Calculated properties

Formula & System & Functional & Remark & Transition level above valence band of amorphous HfO2 (-3/-4) [eV] \\
\hline
W replacing Hf near the interface of an amorphous HfO$_2$ layer on amorphous SiO$_2$ & 0.3 Å from interface 2 in a-HfO$_2$, coordinated by 7 O & DFT (r2SCAN) & one site in one model; one charge is only metastable; the glass itself may hold the carrier; includes a wider rearrangement of the stack; not converged with the cell's size; the same calculation in HSE06 missed its lab check & 4.69 \\